Calculations on H interstitial near the amorphous Al2O3/amorphous InGaZn4O7 interface (2.1 Å inside a-InGaZn4O7 from interface 2, O coordination number 1 (q = +1) and 1 (q = -1)) with TASK (remark: one site in one model; shallow levels aren't counted) yield a lowest-formation-energy charge state across the whole amorphous InGaZn4O7 band gap of 1 e.